Calculated properties

Within ωB97M(2)//PBE0-D3(BJ), the gas-phase reaction Al(Me-amd)(C2H5)2 → AlH(Me-amd)(C2H5) + C2H4 (Me-amd: N,N'-dimethylacetamidinate) (remark: the same calculation in ωB97M-V missed its lab check on main-group barriers) is found to have a transition-state enthalpy relative to reactants at 298 K, one step of 206.9 kJ mol⁻¹.
An O atom (bonded to 2 Ga and 2 Zn; 3.65 Å from the defect) at interstitial H (charge +1; as a hydroxyl; nearest metals Ga at 2.3 Å, Zn at 2.5 Å, In at 2.5 Å, Ga at 2.6 Å and Zn at 2.9 Å) in amorphous phase of In-Ga-Zn-O with 2:1:2 cation stoichiometry was studied in LAK on r2SCAN geometries (remark: such values missed their lab check; a learned potential made the glass), where its ¹⁷O QCC (C_Q) equals 3.80 MHz.
Within HSE06 ΔSCF on r2SCAN+rVV10 geometries, a surface Zr atom (bonded to 6 O, and to F of the adsorbate; 1.6 Å below the adsorbate-free surface's top heavy atom; one of 2 alike) beside reacted ClF3 (split into ClF (on O and Zr) and 2 × F (on Zr)) on bare monoclinic ZrO2(-111) (coverage 0.75 per nm²) (remark: its lab check passed, but had no case like this; its calibration, in a metal, may not carry over; other products may be lower; less sure for a transition metal in a compound) is found to have a Zr 3d5/2 binding energy (referenced to the vacuum level of the adsorbate-free surface, calibrated to one measured line) of 186.84 eV.
dissociative electron capture by gaseous CoO(OH)2 to give Co(OH)2⁻ and atomic oxygen was studied in r2SCAN-D4//ωB97X-D3(BJ) (remark: not checked against measurements), where its thermochemical threshold Eth(0 K) equals 2.10 eV.